α-quartz SiO<sub>2</sub>(0001) (bare, siloxane-bridged surface, no silanols), etch step (*O)SiF3 + HCl(g) → *OH + SiClF3(g) (HCl breaking the last Si-O back bond; once the site has reacted with 3 HF), simulation box with 1.44 nm² in-plane area; r²SCAN+rVV10 (remark: one edge is a state of the slab's back); lowest unoccupied orbital energy ε<sub>LUMO</sub> of the slab relative to E<sub>vac</sub> (post-step, any volatile product removed): -2.16 eV